formula  system  theory  remark  mean reaction energy per molecule [eV]
Ir (111), bare  full inhibitor layer of (dimethylamino)trimethylsilane (bound by SiMe3(NMe2) → SiC5H14N* + ½ H2), inhibitor coverage 1.9 nm⁻² (molecules), 1.59 nm² cell  optB88-vdW//r2SCAN+rVV10  r2SCAN+rVV10 missed its lab check on layers' densities and losses  -0.98
amorphous HfO2 with 6.7×10¹⁴ OH/cm²  full inhibitor layer of (3-aminopropyl)triethoxysilane (bound by APTES + H* → SiC7H18NO2* + C2H6O), inhibitor coverage 1.7 nm⁻² (molecules), 1.19 nm² cell  rev-vdW-DF2//r2SCAN+rVV10  r2SCAN+rVV10 missed its lab check on layers' densities and losses; one patch of a glass that a learned potential made  -1.31
Rh (111), bare  full inhibitor layer of butanethiol (bound by BuSH → C4H9S* + ½ H2), inhibitor coverage 7.0 nm⁻² (molecules), 0.99 nm² cell  optB88-vdW//r2SCAN+rVV10  r2SCAN+rVV10 missed its lab check on layers' densities and losses; its electronic state is in doubt  -1.72
W (110), bare  full inhibitor layer of butanethiol (bound by BuSH → C4H9S* + ½ H2), inhibitor coverage 6.1 nm⁻² (molecules), 1.48 nm² cell  r2SCAN+rVV10  this method missed its lab check on layers' densities and losses  -2.55
pristine TiN(100)  full inhibitor layer of 1-hexene (bound by BuCHCH2 → C6H11* + ½ H2), inhibitor coverage 3.4 nm⁻² (molecules), 1.78 nm² cell  r2SCAN+rVV10  this method missed its lab check on layers' densities and losses; its electronic state is in doubt; the full layer is unfavourable at 200 °C and 100 Pa; this layer may not form  -0.63
Si0.5Ge0.5(100) with OH on each dimer's Si and H on its Ge, on alternate sides of the row  full inhibitor layer of aniline (bound by aniline → C6H6N* + H*, opening a bond of the surface), inhibitor coverage 3.3 nm⁻² (molecules), 1.22 nm² cell  optB88-vdW//r2SCAN+rVV10  r2SCAN+rVV10 missed its lab check on layers' densities and losses; this layer may not form  -0.69
bare Mo(110)  full inhibitor layer of benzenethiol (bound by PhSH → C6H5S* + ½ H2), 1.54 nm² cell, 2.0 molecules per nm²  RPBE//r2SCAN+rVV10  r2SCAN+rVV10 missed its lab check on layers' densities and losses  -2.49
bare TaN(100) (cubic, distorted)  full inhibitor layer of pyridine (bound by pyridine → C5H4N* + ½ H2), inhibitor coverage 5.2 nm⁻² (molecules), 1.54 nm² cell  optB88-vdW//r2SCAN+rVV10  r2SCAN+rVV10 missed its lab check on layers' densities and losses; its electronic state is in doubt; r2SCAN+rVV10's magnetism here may be an artefact  -1.81